InS (P-6m2), holes by HSE06 + spin-orbit coupling → Seebeck coefficient (1e+21 cm⁻³ doping, 600 K) 48 μV K⁻¹
SrSiN2 (P21/c), Fe on Sr's site by DFT-HSE06 → (0/+) charge transition level above the VBM 0.01 eV, (0/+) charge transition level below the CBM 4.06 eV, (−/0) charge transition level above the VBM 2.51 eV, (−/0) charge transition level below the CBM 1.57 eV
BaZrO3 (R-3c), Al on Zr's site, in the growth that favours it most by r²SCAN with HSE06 band edges → E_form (EF at midgap) 0.42 eV
M-YTaO4, cobalt replacing tantalum (Co_Ta), in the growth regime where the defect forms most readily by r²SCAN with HSE06 band edges → E_form (EF at midgap) 0.85 eV
Cs2Li2US4 (C2/m) by r²SCAN+rVV10 → mean energy of the filled cesium 5p states measured from the valence band edge -9.15 eV, mean energy of the filled uranium 5f states measured from the valence band edge -0.85 eV
MoPt9Al2 (P4/mmm) by r²SCAN + spin-orbit coupling → μ_orb of Mo (spins ∥ c) 0.032 Bohr magnetons, orbital magnetic moment of molybdenum with spins along the a axis 0.019 Bohr magnetons
Fe3Ga2 (C2/m) by DFT-r2SCAN → electric field gradient Vzz at Ga 4.52 ×10²¹ V/m², EFG asymmetry (Ga) 0.17, magnitude of CQ(Ga) 18.7 MHz, highest Ga NQR frequency 9.39 MHz
SrSbO2F (P21/m) by DFT-r2SCAN → √⟨u²⟩ per Cartesian component for Sr at 0 K 0.042 angstrom, √⟨u²⟩ per Cartesian component for Sb at 0 K 0.039 angstrom, √⟨u²⟩ per Cartesian component for O at 0 K 0.063 angstrom, √⟨u²⟩ per Cartesian component for F at 0 K 0.068 angstrom
Fe6Al5Ge (P2/m) by DFT-r2SCAN → formation enthalpy -0.2 eV per atom
Mn2Pt6B (Fm-3m) by DFT-r2SCAN → electric field gradient Vzz at Pt -5.70 ×10²¹ V/m², EFG asymmetry (Pt) 0.00
LaSbTe (Pnma) by r²SCAN+rVV10 → EFG asymmetry (Sb) 0.10
MgCrB4 (Pbam) by DFT-r2SCAN → antiferromagnetic ordering temperature 149 K
Sr3Au2Ga3 (Cmcm), 197Au Mössbauer spectrum by DFT-r2SCAN → electric quadrupole splitting at the gold nucleus 3.72 mm/s, electric field gradient Vzz at Au 35.0 ×10²¹ V/m², EFG asymmetry (Au) 0.08
Y4AuSeS2 (P2/m) by DFT-r2SCAN → electric field gradient Vzz at Au 22.4 ×10²¹ V/m², EFG asymmetry (Au) 0.84, magnitude of CQ(Au) 296 MHz, highest Au NQR frequency 165 MHz
EuCoF6 (P-1) by r²SCAN+U → electron effective mass at 2° from [1−1−1] 26 m_e
RbTeF6 (R-3m) by DFT-r2SCAN → average volume per atom 17 Å³ per atom
C16H6O10Ti2 (I4122), 300 K by r²SCAN+rVV10 → κL along c 2.1 W/mK
NiRhCu4 (P4/mmm) by r²SCAN + spin-orbit coupling → μ_orb of Ni (spins ∥ c) 0.017 Bohr magnetons, orbital magnetic moment of nickel with spins along the a axis 0.014 Bohr magnetons, orbital magnetic moment of rhodium with spins along the a axis 0.065 Bohr magnetons
FeNi14Sb (P4/mmm) by r²SCAN + spin-orbit coupling → μ_orb of Fe (spins ∥ c) 0.057 Bohr magnetons, orbital magnetic moment of iron with spins along the a axis 0.057 Bohr magnetons
AuSb2O6 (P42/mnm), Mössbauer signal from 197Au nuclei by DFT-r2SCAN → electric quadrupole splitting at the gold nucleus 3.26 mm/s, electric field gradient Vzz at Au 30.6 ×10²¹ V/m², EFG asymmetry (Au) 0.18
SbB3O6 (C2) by DFT-r2SCAN → √⟨u²⟩ per Cartesian component for Sb at 0 K 0.035 angstrom, √⟨u²⟩ per Cartesian component for B at 0 K 0.052 angstrom, √⟨u²⟩ per Cartesian component for O at 0 K 0.058 angstrom
Ag2AuZn4 (Cmmm), Mössbauer signal from 197Au nuclei by DFT-r2SCAN → electric quadrupole splitting at the gold nucleus -0.73 mm/s, electric field gradient Vzz at Au -6.84 ×10²¹ V/m², EFG asymmetry (Au) 0.06
Ca2IrSi (R3m), 193Ir Mössbauer spectrum by r²SCAN+rVV10 → electric quadrupole splitting at the iridium nucleus 2.68 mm/s, electric field gradient Vzz at Ir 17.3 ×10²¹ V/m², EFG asymmetry (Ir) 0.00
CaCuGe (P-6m2) by DFT-r2SCAN → T_lum (film thickness 10 nm) 45 %